compound	symmetry	method	rigidity modulus [GPa]	modulus of elasticity in tension [GPa]
RbAlP2	P212121, No. 19	r²SCAN	19	47
Co7Al22O40	C2, No. 5	r²SCAN	101	260
RbYSiS4	P21, No. 4	r²SCAN	16	39
ErY2CuO6	C2/m, No. 12	r²SCAN	65	171
Fe17Pt2	I4/mmm, No. 139	r²SCAN	61	165
MnHfO3	R-3, No. 148	r²SCAN+U+rVV10	60	160
Ni3GaB2	C2/m, No. 12	r²SCAN	89	236
Ag8Hg3RhSn4Te8Se8	C2, No. 5	r²SCAN+rVV10	12	32
RuInGa2	P42/mnm, No. 136	r²SCAN+rVV10	64	160
Zr2Si2Te4Se3	P-1, No. 2	r²SCAN+rVV10	9.8	25.6
CoMnO2	Pna21	r²SCAN+U	30	83
Cd3AsCl3	Pnma	r²SCAN+rVV10	11	29
CaCu5-type ThFe5	-	r²SCAN	59	153
Rb2CdO2	I4/mmm	r²SCAN	12	31
Pb2ThO4	R-3m, No. 166	r²SCAN	12	32
Na2Mo4O13	P-1, No. 2	r²SCAN	25	64